Computed values

B2NAs (space group P-4m2), at 9 GPa / r2SCAN / average volume per atom: 9 Å3/atom
hexagonal close-packed Mg / PBEsol / D_calc: 1.793 g cm⁻³ / mean distance to the closest neighbouring atom: 3.169 Å / cell parameter a: 3.170 Å / length of lattice vector c: 5.174 Å / avg. NN distance at the Mg site (12 neighbors): 3.169 Å [measured: density = 1.738 g/cm³ (near STP), a = 3.209, c = 5.211 Å (hcp, 298 K)]